DFT results

LAK predicts that Chevrel-phase lanthanum molybdenum sulfide (r2SCAN-relaxed structure) has a (ρ₀λ)_a, constant mean free path of 89.2 ×10⁻¹⁶ Ω m², a ρλ along the c axis at constant λ of 26.4 ×10⁻¹⁶ Ω m² and a ρλ product (constant mean free path, from the direction-averaged conductivity) of 49.7 ×10⁻¹⁶ Ω m².